Relaxed structures from a DFT study of an Al vacancy near the interface of SiO2 on the polar faces of Al0.25Ga0.75N

They can include metastable forms and reference structures, such as a clean host or a free molecule. Learned potentials proposed many of the starting structures, and made any amorphous part.

A periodic cell (Al19Ga59H6N75O73Si33, net moment 1 μB), relaxed in r2SCAN:
265
Lattice="11.4786 0 0 -0.4415 11.4701 0 0.8757 -0.6175 24.9292" pbc="T T T"
N 8.517 7.158 0.506
N 2.334 8.822 0.451
N 4.656 11.054 0.579
N 9.44 4.142 0.68
N 6.271 4.882 0.746
N 3.328 5.704 0.721
N 0.192 6.432 0.702
N 5.446 7.926 0.689
N 1.069 3.382 0.841
N 10.786 9.548 0.844
N 1.917 0.41 0.866
N 10.412 1.119 0.922
N 7.262 1.896 0.861
N 4.169 2.682 0.939
N 7.818 10.322 0.858
Ga 10.327 7.698 1.231
Ga 4.126 9.294 1.216
Ga 6.822 0.078 1.343
Ga 3.781 0.837 1.303
Ga 11.191 4.687 1.334
Ga 8.064 5.386 1.253
Ga 1.953 7.02 1.265
Ga 7.248 8.508 1.31
Al 1.087 10.056 1.268
Ga 9.053 2.378 1.399
Ga 2.823 3.959 1.419
Al 5.053 6.165 1.374
Al 9.525 10.844 1.436
Al 0.631 1.646 1.452
Ga 5.943 3.157 1.492
N 8.084 5.437 3.239
N 10.325 7.712 3.211
N 4.154 9.222 3.22
N 1.15 9.976 3.19
N 6.82 0.083 3.296
N 3.773 0.848 3.279
N 0.675 1.637 3.316
N 9.024 2.397 3.346
N 11.22 4.682 3.28
N 5.053 6.213 3.278
N 2.019 7.007 3.251
N 7.205 8.476 3.263
N 9.498 10.787 3.309
N 5.954 3.196 3.405
N 2.854 3.987 3.353
Ga 1.997 0.317 3.868
Ga 10.377 1.116 3.926
Ga 4.166 2.645 3.941
Ga 1.079 3.428 3.942
Ga 9.445 4.203 3.919
Al 6.369 4.966 3.907
Al 3.305 5.74 3.897
Ga 0.216 6.472 3.873
Ga 8.569 7.211 3.882
Al 5.467 7.985 3.866
Al 2.43 8.755 3.875
Ga 10.837 9.492 3.859
Ga 7.713 10.272 3.9
Ga 4.62 11.016 3.91
Ga 7.258 1.867 3.956
N 2 0.329 5.814
N 6.39 4.963 5.802
N 3.284 5.747 5.798
N 0.255 6.442 5.848
N 8.594 7.234 5.839
N 5.467 8.027 5.791
N 2.469 8.735 5.799
N 10.842 9.502 5.808
N 10.383 1.107 5.862
N 7.251 1.833 5.893
N 4.168 2.644 5.885
N 1.052 3.437 5.873
N 9.507 4.214 5.868
N 7.688 10.309 5.86
N 4.659 11.008 5.879
Ga 9.043 2.397 6.437
Al 1.995 6.987 6.428
Ga 7.255 8.504 6.449
Ga 9.503 10.771 6.437
Al 6.826 0.082 6.464
Ga 3.755 0.832 6.473
Ga 0.688 1.614 6.465
Ga 5.956 3.179 6.471
Ga 2.832 3.956 6.455
Al 11.25 4.693 6.461
Ga 8.141 5.454 6.509
Ga 5.061 6.221 6.464
Ga 10.38 7.731 6.457
Al 4.185 9.268 6.455
Ga 1.127 10.019 6.463
N 2.018 6.971 8.32
N 6.848 0.103 8.367
N 3.737 0.881 8.435
N 0.734 1.565 8.407
N 9.045 2.393 8.354
N 5.933 3.22 8.425
N 2.867 3.919 8.392
N 11.261 4.661 8.35
N 10.367 7.749 8.405
N 7.234 8.476 8.424
N 4.25 9.264 8.389
N 1.152 10.081 8.412
N 9.52 10.758 8.378
N 8.099 5.435 8.47
N 5.123 6.218 8.461
Ga 10.388 1.114 8.922
Al 4.179 2.681 8.922
Al 5.509 7.987 8.938
Ga 7.283 1.913 9.001
Ga 9.494 4.163 9.02
Ga 3.324 5.689 9.038
Ga 0.23 6.457 8.965
Ga 2.452 8.764 9.05
Ga 7.742 10.275 8.97
Al 2.02 0.337 9.07
Ga 1.097 3.37 9.057
Al 6.381 4.935 9.123
Ga 8.606 7.227 9.071
Ga 10.881 9.519 9.072
Ga 4.652 11.077 9.065
N 10.377 1.154 10.819
N 4.154 2.713 10.752
N 7.326 1.903 10.947
N 9.495 4.091 10.935
N 0.261 6.438 10.892
N 2.369 8.658 10.922
N 7.763 10.303 10.912
N 2.087 0.348 11.015
N 1.045 3.262 11.016
N 3.265 5.683 11.024
N 8.645 7.204 11.017
N 5.37 7.902 10.98
N 10.898 9.562 11.045
N 6.38 4.891 11.098
Ga 3.962 0.897 11.337
Al 1.974 6.963 11.297
Ga 9.58 10.871 11.4
Ga 6.793 0.121 11.471
Al 9.083 2.352 11.548
Ga 11.265 4.646 11.549
N 4.819 8.828 11.517
Al 0.62 1.475 11.602
Ga 5.88 3.035 11.579
Ga 2.806 3.823 11.651
Ga 8.222 5.377 11.658
Ga 10.504 7.724 11.726
Ga 1.307 9.994 11.743
Ga 7.692 8.608 11.795
Ga 4.981 5.985 11.894
O 5.125 2.022 13.025
O 11.564 0.754 13.128
O 6.821 -0.173 13.217
O 9.279 2.066 13.238
H 2.883 3.815 13.17
O 11.385 5.138 13.287
H 10.488 7.842 13.25
O 8.686 5.279 13.384
O 7.506 8.872 13.536
O 1.676 9.741 13.506
O 4.971 6.077 13.691
Si 10.208 0.997 14.013
O 8.9 11.038 14.045
Si 7.353 10.388 14.116
Si 10.072 5.252 14.205
O 3.223 7.795 14.534
Si 5.169 2.336 14.631
O 6.344 3.478 14.747
Si 2.666 9.323 14.689
O 3.97 10.302 14.73
Si 4.048 6.469 14.974
O 3.696 2.815 15.111
O 10.104 4.006 15.223
O 2.915 5.319 15.239
O 10.075 6.564 15.19
O 5.546 1.072 15.549
O 10.65 1.478 15.489
O 6.564 10.356 15.534
O 1.114 3.297 15.69
Si 2.646 3.825 15.816
Si 5.048 10.937 15.757
O 7.696 5.649 15.87
Si 11.033 2.974 16.016
Si 7.058 4.142 16.047
O 1.927 9.408 16.122
Si 8.903 6.699 16.283
O 4.933 6.673 16.363
O 8.583 8.293 16.495
O 8.064 3.065 16.709
O 10.876 9.659 16.672
O 5.844 4.341 17.107
Si 0.871 9.36 17.312
Si 9.41 9.424 17.328
O 4.551 10.579 17.253
O 2.933 3.841 17.385
O 8.53 10.773 17.538
O 10.548 3.062 17.576
Si 5.495 5.821 17.666
O 9.392 6.209 17.75
O 0.905 7.898 18.045
Si 8.98 2.984 18.051
O 1.274 10.517 18.398
O 6.839 6.316 18.487
Si 5.193 -0.46 18.798
O 8.729 1.596 18.82
Si 3.064 4.617 18.774
O 4.317 5.653 18.754
O 9.784 8.969 18.847
Si 8.331 0.039 18.858
Si 8.344 5.796 18.918
O 6.751 -0.123 18.963
O 8.493 4.181 19.048
O 1.748 5.517 19.049
O 4.362 0.91 19.08
Si 1.295 7.037 19.366
O 3.305 3.419 19.819
O 4.305 9.76 19.752
Si 1.556 -0.38 19.911
O 2.024 1.158 20.105
Si 3.509 1.846 20.105
O 2.535 7.789 20.078
Si 9.806 9.873 20.201
O 8.494 10.804 20.194
O 8.816 6.485 20.298
O 11.051 10.896 20.339
O 11.498 6.88 20.364
Si 3.19 9.109 20.738
O 2.033 10.228 20.926
Si 10.081 7.132 21.075
O 9.863 8.722 21.32
O 4.352 1.886 21.485
O 5.832 -0.261 22.053
O 3.659 8.673 22.243
Si 5.273 1.147 22.565
O 10.067 6.454 22.575
O 5.376 4.18 23.228
O 1.586 7.299 23.247
O 6.16 8.627 23.152
O 11.498 4.279 23.27
O 2.779 4.68 23.349
O 6.465 1.926 23.353
O 10.239 1.9 23.378
O 8.805 4.082 23.386
O 7.401 6.231 23.413
O 1.583 0.858 23.489
O 4.689 6.603 23.542
Ga 6.046 10.37 23.502
O 8.235 -0.575 23.569
O 8.721 8.31 23.624
Si 2.733 8.363 23.557
O 10.367 10.321 23.621
O 4.167 0.621 23.714
Ga 7.043 3.703 23.72
Ga 1.218 5.561 23.672
Si 8.952 6.725 23.708
O 2.023 9.838 23.714
Si 10.24 3.447 23.79
Si 4.229 5.063 23.848
Si 6.161 7.23 23.84
Ga 11.317 0.569 23.866
Si 2.752 -0.073 24.032
Si 8.892 9.844 24.013
H 1.975 2.755 24.745
H 8.103 1.249 24.764
H 11.606 9.023 24.752
H 5.141 2.104 24.854

A periodic cell (Al19Ga59H6N75O73Si33, net moment 1 μB), relaxed in r2SCAN:
265
Lattice="11.4786 0 0 -0.4415 11.4701 0 0.8757 -0.6175 24.9292" pbc="T T T"
N 8.523 7.152 0.503
N 2.336 8.818 0.458
N 4.662 11.05 0.575
N 9.448 4.137 0.682
N 6.276 4.876 0.745
N 3.332 5.699 0.721
N 0.199 6.426 0.709
N 5.451 7.924 0.687
N 1.076 3.377 0.848
N 10.791 9.542 0.849
N 1.922 0.403 0.876
N 10.42 1.114 0.925
N 7.271 1.891 0.858
N 4.173 2.676 0.942
N 7.828 10.322 0.857
Ga 10.334 7.692 1.238
Ga 4.132 9.292 1.218
Ga 6.827 0.074 1.341
Ga 3.788 0.83 1.309
Ga 11.198 4.682 1.343
Ga 8.071 5.38 1.254
Ga 1.96 7.014 1.275
Ga 7.257 8.506 1.305
Al 1.091 10.049 1.282
Ga 9.061 2.373 1.404
Ga 2.83 3.955 1.424
Al 5.059 6.16 1.372
Al 9.535 10.84 1.441
Al 0.637 1.642 1.461
Ga 5.949 3.15 1.489
N 8.094 5.428 3.239
N 10.336 7.705 3.218
N 4.163 9.215 3.218
N 1.157 9.966 3.202
N 6.828 0.076 3.291
N 3.784 0.836 3.284
N 0.684 1.634 3.324
N 9.036 2.389 3.349
N 11.231 4.679 3.289
N 5.061 6.203 3.272
N 2.027 7 3.261
N 7.22 8.47 3.254
N 9.517 10.781 3.313
N 5.962 3.185 3.4
N 2.864 3.981 3.357
Ga 2.006 0.31 3.873
Ga 10.389 1.11 3.937
Ga 4.175 2.636 3.941
Ga 9.457 4.195 3.923
Al 6.376 4.954 3.902
Al 3.317 5.733 3.905
Ga 0.224 6.468 3.889
Ga 8.579 7.203 3.883
Al 5.481 7.974 3.853
Al 2.444 8.748 3.885
Ga 10.847 9.481 3.877
Ga 7.728 10.269 3.891
Ga 4.633 11.004 3.92
Ga 7.267 1.858 3.955
Ga 1.09 3.424 3.952
N 2.008 0.319 5.815
N 6.396 4.941 5.792
N 3.296 5.741 5.805
N 8.603 7.222 5.838
N 5.491 8.008 5.761
N 2.489 8.727 5.81
N 10.856 9.485 5.835
N 7.714 10.313 5.839
N 10.4 1.102 5.876
N 7.264 1.823 5.889
N 4.175 2.631 5.881
N 1.063 3.436 5.885
N 9.527 4.205 5.871
N 0.262 6.442 5.873
N 4.679 10.988 5.891
Ga 9.049 2.392 6.439
Al 2.01 6.983 6.437
Ga 7.265 8.516 6.426
Ga 9.516 10.764 6.448
Al 6.856 0.07 6.469
Ga 3.766 0.817 6.472
Ga 0.709 1.611 6.473
Ga 5.962 3.159 6.473
Ga 2.848 3.947 6.463
Al 11.263 4.689 6.478
Ga 8.144 5.434 6.492
Ga 5.085 6.217 6.464
Ga 10.373 7.717 6.485
Al 4.225 9.229 6.462
Ga 1.149 10.012 6.474
N 2.03 6.971 8.334
N 6.887 0.082 8.367
N 3.75 0.848 8.421
N 0.763 1.572 8.419
N 9.049 2.396 8.356
N 5.931 3.175 8.424
N 2.884 3.908 8.403
N 11.277 4.672 8.38
N 8.093 5.402 8.444
N 5.157 6.197 8.436
N 7.263 8.523 8.358
N 4.314 9.185 8.389
N 1.181 10.077 8.429
N 9.555 10.76 8.394
N 10.337 7.729 8.474
Ga 10.405 1.128 8.904
Al 4.181 2.638 8.929
Ga 7.289 1.883 9.012
Ga 9.496 4.166 9.016
Ga 3.37 5.686 9.015
Ga 0.251 6.47 8.979
Ga 8.511 7.217 9.026
Ga 2.514 8.767 9.04
Ga 7.782 10.278 9.021
Ga 4.669 11.009 8.982
Al 2.049 0.343 9.086
Ga 1.116 3.374 9.077
Al 6.375 4.887 9.117
Al 5.62 7.938 9.051
Ga 10.905 9.517 9.069
N 10.39 1.212 10.781
N 4.118 2.699 10.759
N 5.193 -0.174 10.89
N 9.498 4.144 10.943
N 0.342 6.505 10.935
N 7.832 7.131 10.889
N 6.192 7.576 10.889
N 2.49 8.711 10.919
N 7.348 1.904 10.97
N 3.363 5.727 10.995
N 10.995 9.585 11.048
N 7.904 10.34 10.991
N 2.06 0.391 11.073
N 1.054 3.302 11.059
N 6.332 4.745 11.081
Al 2.109 7.015 11.262
Al 9.097 2.377 11.543
Ga 9.707 10.926 11.472
Ga 6.97 0.128 11.593
Ga 3.842 1.006 11.568
Al 0.582 1.492 11.599
Ga 5.849 2.974 11.567
Ga 2.846 3.907 11.644
Ga 11.271 4.693 11.559
Ga 8.09 5.31 11.64
Ga 1.407 10.02 11.721
Ga 5.139 6.116 11.8
Ga 10.765 7.851 11.793
Ga 7.403 8.72 11.884
O 11.363 0.497 13.019
O 5.001 1.932 13.036
H 9.821 7.698 12.97
O 9.264 2.005 13.233
H 2.91 3.888 13.164
O 11.332 5.239 13.283
O 8.62 5.285 13.348
O 6.909 -0.1 13.352
O 1.589 9.647 13.501
O 5.019 6.136 13.625
O 7.506 8.912 13.65
Si 10.142 0.936 14.066
Si 10 5.287 14.174
Si 7.329 10.396 14.289
O 8.843 11.055 14.415
O 3.258 7.817 14.505
Si 5.092 2.306 14.639
O 6.274 3.448 14.706
Si 2.622 9.302 14.683
O 3.864 10.363 14.711
Si 4.112 6.498 14.917
O 3.623 2.801 15.104
O 9.992 6.614 15.134
O 10.05 4.032 15.179
O 2.984 5.347 15.208
O 10.792 1.539 15.407
O 5.476 1.074 15.591
O 6.427 10.307 15.638
O 1.084 3.452 15.664
Si 2.641 3.883 15.804
O 7.652 5.639 15.83
Si 4.934 10.938 15.793
Si 11.027 3.044 15.973
Si 7.006 4.132 15.998
O 1.892 9.359 16.116
O 4.965 6.705 16.329
Si 8.838 6.714 16.252
O 8.525 8.304 16.49
O 8.02 3.058 16.653
O 10.857 9.628 16.656
O 5.802 4.345 17.066
Si 0.845 9.338 17.316
Si 9.386 9.423 17.308
O 4.389 10.585 17.271
O 2.914 3.862 17.374
O 10.505 3.074 17.522
O 8.531 10.788 17.503
Si 5.481 5.833 17.632
O 9.362 6.206 17.701
Si 8.938 2.983 17.998
O 0.886 7.883 18.054
O 1.245 10.506 18.39
O 6.824 6.314 18.457
O 4.301 5.669 18.721
Si 8.3 0.036 18.814
O 8.677 1.599 18.769
Si 3.056 4.625 18.771
O 9.752 8.971 18.829
Si 4.707 11.003 18.801
O 6.722 -0.167 18.876
Si 8.328 5.794 18.884
O 8.46 4.178 18.999
O 4.369 0.922 19.114
O 1.736 5.512 19.068
Si 1.282 7.032 19.38
O 3.304 3.42 19.809
O 4.287 9.76 19.772
Si 1.53 -0.386 19.905
O 2.009 1.153 20.095
Si 3.491 1.85 20.121
O 2.523 7.784 20.087
Si 9.77 9.878 20.182
O 8.461 10.816 20.158
O 8.809 6.472 20.264
O 11.022 10.893 20.326
O 11.481 6.889 20.369
Si 3.169 9.106 20.75
O 2.002 10.219 20.922
Si 10.055 7.133 21.062
O 9.815 8.723 21.299
O 4.313 1.891 21.513
O 5.834 -0.251 22.044
O 3.647 8.677 22.251
Si 5.262 1.148 22.57
O 10.044 6.451 22.556
O 6.158 8.627 23.146
O 5.382 4.189 23.222
O 11.494 4.287 23.268
O 2.782 4.675 23.348
O 1.584 7.294 23.254
O 6.455 1.929 23.354
O 10.251 1.899 23.375
O 8.807 4.075 23.387
O 7.398 6.23 23.411
O 1.592 0.855 23.495
O 4.685 6.606 23.545
Ga 6.048 10.371 23.494
O 8.239 -0.58 23.562
O 8.722 8.309 23.629
Si 2.729 8.359 23.57
O 10.372 10.32 23.614
O 4.174 0.6 23.724
Ga 7.044 3.703 23.722
Ga 1.224 5.555 23.681
Si 8.949 6.722 23.707
O 2.015 9.832 23.723
Si 10.245 3.444 23.792
Si 4.231 5.063 23.848
Si 6.16 7.232 23.839
Ga 11.324 0.565 23.871
Si 2.753 -0.082 24.044
Si 8.898 9.843 24.013
H 8.117 1.245 24.762
H 1.98 2.749 24.751
H 11.616 9.015 24.757
H 5.144 2.096 24.857

A periodic cell (Al19Ga59H6N75O73Si33, charge +3), relaxed in HSE06:
265
Lattice="11.4786 0 0 -0.4415 11.4701 0 0.8757 -0.6175 24.9292" pbc="T T T"
N 8.473 7.164 0.502
N 2.294 8.821 0.482
N 4.604 11.045 0.613
N 9.389 4.146 0.703
N 3.278 5.705 0.747
N 0.146 6.432 0.721
N 5.401 7.918 0.717
N 6.217 4.884 0.772
N 1.862 0.406 0.899
N 10.355 1.125 0.947
N 7.207 1.9 0.884
N 1.014 3.384 0.864
N 10.739 9.544 0.861
N 7.768 10.301 0.88
N 4.11 2.687 0.959
Ga 8.01 5.391 1.238
Ga 10.277 7.696 1.22
Ga 4.078 9.285 1.224
Ga 6.777 0.076 1.329
Ga 3.727 0.841 1.296
Ga 11.138 4.688 1.339
Ga 1.903 7.02 1.265
Ga 7.199 8.493 1.309
Al 1.037 10.053 1.266
Ga 8.997 2.383 1.405
Ga 2.765 3.959 1.424
Al 5 6.161 1.389
Al 9.478 10.844 1.426
Al 0.573 1.649 1.46
Ga 5.882 3.157 1.497
N 8.019 5.432 3.249
N 10.264 7.707 3.218
N 1.084 9.972 3.215
N 6.759 0.082 3.295
N 3.705 0.858 3.29
N 0.609 1.644 3.336
N 11.153 4.68 3.302
N 4.985 6.208 3.317
N 1.95 7 3.279
N 7.14 8.465 3.292
N 4.093 9.21 3.278
N 9.439 10.784 3.313
N 8.958 2.396 3.366
N 5.879 3.192 3.42
N 2.783 3.983 3.371
Ga 1.932 0.325 3.846
Ga 10.764 9.484 3.841
Ga 10.312 1.113 3.91
Ga 7.186 1.866 3.938
Ga 4.094 2.652 3.947
Ga 1.011 3.432 3.95
Ga 9.378 4.2 3.914
Al 6.307 4.951 3.898
Al 3.228 5.728 3.89
Ga 0.144 6.466 3.863
Ga 8.514 7.196 3.862
Al 5.408 7.969 3.873
Al 2.353 8.743 3.868
Ga 7.651 10.277 3.863
Ga 4.556 11.034 3.876
N 1.917 0.339 5.814
N 6.311 4.936 5.815
N 3.188 5.724 5.814
N 8.544 7.212 5.835
N 2.364 8.722 5.848
N 10.749 9.489 5.821
N 7.619 10.314 5.841
N 10.311 1.099 5.869
N 7.162 1.831 5.883
N 4.079 2.656 5.916
N 0.972 3.442 5.905
N 9.422 4.209 5.886
N 0.171 6.43 5.87
N 5.403 7.993 5.903
N 4.575 11.03 5.853
Al 4.101 9.306 6.333
Al 6.747 0.082 6.429
Ga 8.95 2.381 6.391
Ga 4.952 6.128 6.425
Al 1.897 6.94 6.401
Ga 7.258 8.513 6.374
Ga 1.008 10.056 6.398
Ga 9.42 10.773 6.421
Ga 3.666 0.844 6.472
Ga 0.609 1.621 6.455
Ga 5.873 3.153 6.484
Ga 2.741 3.945 6.497
Al 11.159 4.687 6.467
Ga 8.055 5.448 6.492
Ga 10.311 7.714 6.464
N 6.752 0.079 8.319
N 8.934 2.362 8.31
N 4.147 9.261 8.291
N 3.626 0.88 8.429
N 0.649 1.575 8.423
N 11.148 4.671 8.384
N 1.922 6.955 8.369
N 10.288 7.735 8.443
Al 5.431 7.963 8.397
N 7.177 8.459 8.38
N 1.066 10.086 8.433
N 9.433 10.739 8.395
N 5.836 3.206 8.467
N 2.762 3.951 8.474
N 7.98 5.443 8.474
N 4.994 6.192 8.521
Ga 2.37 8.76 8.579
Ga 10.294 1.123 8.853
Al 4.073 2.664 8.943
Ga 9.345 4.126 8.931
Ga 7.612 10.264 8.922
Ga 7.189 1.863 8.99
Ga 0.14 6.452 9.021
Ga 4.557 11.077 9.031
Al 1.936 0.356 9.094
Ga 0.981 3.384 9.059
Al 6.282 4.923 9.143
Ga 8.509 7.215 9.074
Ga 10.802 9.504 9.053
Ga 3.205 5.708 9.184
N 10.273 1.135 10.759
N 4.04 2.694 10.788
N 9.271 3.999 10.839
N 7.261 1.83 10.937
N 0.159 6.432 10.947
N 7.667 10.238 10.869
N 4.577 11.105 10.909
N 1.922 0.415 11.053
N 0.851 3.326 11.086
N 8.552 7.192 11.055
N 10.834 9.571 11.053
N 6.304 4.868 11.194
N 3.12 5.685 11.24
Ga 9.43 10.839 11.166
Ga 3.788 0.894 11.442
Ga 6.728 0.051 11.546
Al 0.445 1.526 11.54
Al 8.976 2.268 11.526
Ga 5.827 2.927 11.545
Ga 10.94 4.637 11.476
Ga 8.204 5.37 11.632
N 4.282 8.676 11.551
Ga 2.677 3.68 11.705
Ga 10.403 7.737 11.748
N 5.288 8.257 11.666
Ga 7.64 8.623 11.845
Ga 4.827 5.648 12.12
Al 1.58 6.275 12.096
Ga 0.748 10.447 12.176
O 9.812 5.336 12.921
O 11.573 0.461 13.028
O 5.128 1.965 13.013
O 9.462 1.988 13.174
H 2.753 3.631 13.237
O 7.061 -0.082 13.284
H 10.475 7.997 13.26
O 1.808 9.479 13.269
O 0.8 5.749 13.522
O 7.583 8.892 13.581
O 5.065 6.021 13.827
Si 10.259 0.888 14.042
Si 10.818 5.503 14.219
Si 7.413 10.384 14.23
O 8.953 11.012 14.33
O 3.332 7.774 14.526
Si 5.339 2.308 14.598
O 6.565 3.411 14.604
Si 2.7 9.274 14.641
O 3.925 10.34 14.7
O 10.725 4.113 14.991
O 3.948 2.919 15.108
Si 4.131 6.476 15.099
O 10.341 6.685 15.183
O 10.892 1.515 15.367
O 3.012 5.333 15.368
O 5.644 1.04 15.521
O 7.945 5.635 15.528
O 6.492 10.246 15.552
O 1.433 3.13 15.773
Si 5.024 10.921 15.772
Si 2.887 3.805 15.917
Si 7.255 4.173 15.877
Si 11.324 2.966 15.957
O 1.854 9.376 15.985
Si 9.053 6.686 16.17
O 5.023 6.736 16.443
O 8.656 8.245 16.402
O 8.315 3.153 16.523
O 10.904 9.647 16.645
O 6.047 4.419 16.919
Si 0.898 9.353 17.279
Si 9.435 9.387 17.275
O 4.488 10.625 17.258
O 8.529 10.714 17.443
O 10.71 3.087 17.451
O 3.197 3.8 17.465
O 9.505 6.118 17.606
Si 5.652 5.808 17.666
Si 9.14 2.977 17.921
O 0.978 7.908 18.028
O 1.342 10.528 18.312
O 7.022 6.295 18.401
O 8.839 1.567 18.612
Si 5.221 -0.41 18.802
Si 8.373 0.031 18.752
Si 3.218 4.621 18.84
O 4.543 5.565 18.802
Si 8.509 5.747 18.836
O 9.776 8.921 18.787
O 6.788 -0.075 18.859
O 8.639 4.132 18.947
O 1.915 5.565 18.989
O 4.421 0.966 19.117
Si 1.401 7.057 19.355
Si 1.585 -0.381 19.834
O 4.365 9.818 19.776
O 3.322 3.442 19.913
O 2.035 1.16 20.036
O 2.643 7.816 20.043
Si 3.511 1.855 20.135
Si 9.825 9.851 20.125
O 8.529 10.807 20.094
O 8.984 6.429 20.201
O 11.076 10.864 20.215
O 11.616 6.886 20.372
Si 3.235 9.147 20.735
O 2.043 10.233 20.866
Si 10.172 7.126 21.05
O 9.903 8.713 21.257
O 4.28 1.861 21.55
O 5.816 -0.239 22.087
O 3.636 8.714 22.261
Si 5.228 1.146 22.613
O 10.053 6.47 22.556
O 5.353 4.226 23.234
O 6.128 8.627 23.194
O 11.455 4.288 23.303
O 1.584 7.287 23.264
O 6.395 1.947 23.409
O 10.19 1.911 23.405
O 8.765 4.107 23.423
O 2.747 4.668 23.383
O 7.368 6.245 23.422
O 1.544 0.856 23.534
Ga 6.008 10.366 23.52
O 8.19 -0.57 23.631
O 4.636 6.624 23.579
O 8.702 8.319 23.602
Si 2.712 8.365 23.564
Ga 7.001 3.717 23.727
Ga 1.192 5.555 23.68
Si 8.926 6.733 23.683
O 10.325 10.329 23.673
O 4.136 0.585 23.764
Si 10.197 3.457 23.808
O 1.982 9.826 23.752
Ga 11.27 0.58 23.879
Si 4.192 5.074 23.864
Si 6.123 7.225 23.86
Si 8.85 9.839 24.034
Si 2.706 -0.083 24.062
H 8.049 1.26 24.789
H 1.919 2.749 24.769
H 11.564 9.03 24.77
H 5.093 2.112 24.875
